Task: estimate the r²SCAN result for MoN2 (molybdenum dinitride) (No. 194) (+2.4% [1-100] uniaxial strain, lateral dimensions fixed).
Answer: theoretical VBM–CBM gap 1.14 eV

Task: estimate the LDA result for LaCuSn (F-43m).
Answer: ν (Hill average) 0.294, polycrystalline P-wave velocity 4.185 km s⁻¹, polycrystalline transverse sound velocity 2.259 km s⁻¹ and Debye characteristic temperature from elastic data 261.2 K